Simulation summary

When a W atom (in F4W; bonded to 4 F, and to 2 O of the surface) of the adsorbed product of the step WF5* → WF4* + F* (earlier: WF6 dissociates at its bond to F) on pristine (10-10)-oriented slab of wurtzite-phase ZnO (coverage 0.75 per nm²) is calculated with PBEsol ΔSCF on r2SCAN+rVV10 geometries (remark: its lab check passed, but had no case like this; its calibration, in a metal, may not carry over; the product may have lower forms; less sure, as electrons probably drifted into a level that the hole pulls down; functionals disagree widely; less sure for a transition metal in a compound), the W 4f7/2 core ionization energy (relative to the vacuum level of the surface with no adsorbate, calibrated using one experimental peak) is 40.95 eV. We ran r2SCAN ΔSCF on r2SCAN+rVV10 geometries on a surface W atom (bonded to 10 W, and to P of the adsorbate; 0.1 Å above the adsorbate-free surface's top heavy atom) beside intact adsorbed PH3 on bare W(110) (coverage 0.88 per nm²) (remark: its lab check passed, but had no case like this; at best metastable, as a reacted form is lower) and found that its BE(W 4f7/2) relative to the Fermi edge with single-line experimental calibration is 30.98 eV, its tungsten 4f7/2 core-electron binding energy shift (ΔCEBE) from the same level in the substrate is -0.42 eV, its initial-state term of ΔE$_{B}$(W 4f7/2) relative to the substrate line is -0.32 eV and its core-hole screening contribution to the W 4f7/2 BE shift relative to the substrate signal is -0.10 eV. When a W atom (bonded to 6 F, and to N of the surface) of intact adsorbed WF6 on AlN(10-10) surface with every topmost Al capped by one NH$_{2}$ and every topmost N by one H (coverage 1.08 per nm²) is calculated with r2SCAN ΔSCF on r2SCAN+rVV10 geometries (remark: its lab check passed, but had no case like this; its calibration, in a metal, may not carry over; at best metastable, as a reacted form is lower; a bond of the surface opens; less sure, as electrons probably drifted into a level that the hole pulls down; less sure for a transition metal in a compound), the W 4f7/2 core ionization energy (relative to the vacuum level of the surface with no adsorbate, calibrated using one experimental peak) is 40.51 eV. When a W atom (bonded to 2 O at 1.96 to 2.19 Å and 8 W at 2.71 to 3.31 Å; bonded to the added O; in the electrode's outer plane) at interstitial O (1.3 Å outside the electrode's outer plane) in a stack of W(110)/monoclinic HfO$_{2}$(010)/W(110) with an excess of 5.6 O atoms nm⁻² is calculated with r2SCAN ΔSCF (remark: atoms' shifts narrowly missed their lab check; one small model of the interface), the W 4f7/2 XPS peak position in binding energy (E$_{F}$ = 0, calibrated to one measured peak) is 31.72 eV and the shift in the tungsten 4f binding energy from its average in the interior of the electrode in the structure without the defect is 0.62 eV. When a W atom (in a molecule with no bond to the surface; bonded to 4 N) of intact adsorbed W(NtBu)2(NMe2)2 on surface-hydroxylated (0001) α-Al$_{2}$O$_{3}$ (areal density of bridging OH = 15.3 nm⁻²) (coverage 0.73 per nm²) is calculated with HSE06 ΔSCF on r2SCAN+rVV10 geometries (remark: its lab check passed, but had no case like this; its calibration, in a metal, may not carry over; less sure for a transition metal in a compound), the W 4f7/2 core ionization energy (relative to the vacuum level of the surface with no adsorbate, calibrated using one experimental peak) is 37.72 eV.